Compound, Space group, Method, Remark, Hf2Ti2BiSb–Hf2Ti2AsSb mixing energy (I4mm endmembers as reference) [meV atom⁻¹]
Hf4Ti4BiAsSb2, Amm2, optB86b-vdW, doubtful: it includes the strain energy of another functional's geometry, 26.04